Calculated properties

* amorphous WO$_3$ surface (4.1 OH nm⁻²) representing the native oxide on W compared with the amorphous SiO$_2$ surface (4.1 OH nm⁻²), initial uptake of tetrakis(dimethylamido)molybdenum with no inhibitor, precursor pressure of 10 Pa: transition-state theory on rev-vdW-DF2//r²SCAN+rVV10 (no better than guessing on published processes) (remark: this method missed its lab check on sticking probabilities; first steps on ideal surfaces, not a film's selectivity; one patch of a glass that a learned potential made; the slab has a lower form; this approach missed its lab check on selectivity; uptake on SiO2 may be too high) log10 of the uptake rate on oxidised W over that on SiO$_2$ at 150 °C 0.0, log10 of the uptake rate on oxidised W over that on SiO$_2$ at 250 °C 0.0, log10 of the uptake rate on oxidised W over that on SiO$_2$ at 350 °C 0.0